Computed values

According to DFT (r2SCAN), Pt3Cu2 (space group P-3m1) has a ρλ along the worst axis of 10.0 ×10⁻¹⁶ Ω m².